- Nb5MoMn4 (P4/mmm): DFT-r2SCAN energy of formation 0.02 eV per atom
- Li$_{3}$Tl$_{3}$PtO$_{8}$ (R$\bar{3}$m, No. 166): DFT-r2SCAN energy of formation -1.17 eV per atom
- YNiGa3Al (Cmcm): DFT-r2SCAN energy of formation -0.56 eV per atom
- Bi$_{3}$Te$_{2}$Se (P$\bar{3}$m1, No. 164): r²SCAN+rVV10 energy of formation -0.26 eV per atom